2H-SiC (under uniaxial strain of +2.4% in the [0001] direction, other dimensions fixed) was studied in PBE0@PBE, where its calculated band gap Eg equals 3.7 eV. Experiment gives unstrained SiC (2H, P63mc) a band gap of 3.2 eV.

AlGaInP₃ in P3m1, trigonal (under uniaxial strain of +1.6% in the [0001] direction) was studied in PBEsol, where its calculated band gap Eg equals 1.0 eV.

matlockite-type CaFCl (-1.5% (001) biaxial strain) was studied in HSE06@PBE, where its calculated band gap Eg equals 7.3 eV.

Within HSE06, zinc-blende ZnS in F-43m (-0.8% uniaxial strain along [111]) is found to have a calculated band gap Eg of 3.5 eV. As measured, unstrained ZnS (β, F-43m) has a band gap of 3.6 eV (0 K).